Calculated properties

| Formula | Theory | N···N distance in the TS, breaking bond [Å] | abs(ν_imag) at the TS, rigid slab [cm^-1] | q_ads(TS), net Bader charge [e] | ZPE correction to the forward barrier [eV] |
|---|---|---|---|---|---|
| bond scission of adsorbed N2O that gives NO* and N* on ruthenium (0001) | rev-vdW-DF2 | 1.62 | 340 | -1.18 | -0.02 |
| bond scission of adsorbed NHN that gives NH* and N* on molybdenum (110) | rev-vdW-DF2 | 1.79 | 582 | -1.50 | -0.06 |
| surface reaction NH2NH_ads → NH2_ads + NH_ads at the N/Ti-terminated (100) surface of TiN | rev-vdW-DF2 | 1.97 | 543 | -0.83 | -0.12 |